Calculated properties

regular Si-N bond near the nitridated SiO2/4H-SiC interface on either polar face of 4H-SiC, 0.3 Å into the amorphous SiO2 from interface 1, the Si face, (0001), of 4H-SiC against nitrided SiO2, total charge 0, reaction: Si-N + HF → Si-F + H-N
functional: r2SCAN+rVV10
remark: one path at one site in one model; an end point may not be fully relaxed; not checked against measurements
energy of the final state with respect to the neutral site plus free HF: 0.70 eV